When CaPbTe2 (P4/mmm) (+0.8% isotropic strain within the (001) plane) is calculated with PET-MAD-S 1.6 (machine-learned potential), the strain energy per atom is 1.437 meV per atom and the average in-plane stress (tensile positive) is 0.835 GPa.

When BaSrTiRuO6 (P4mm) (-1.5% isotropic strain within the (110) plane) is calculated with CHGNet 0.3.0 (machine-learned potential), the strain energy per atom is 4.832 meV per atom and the average in-plane stress (tensile positive) is -4.149 GPa.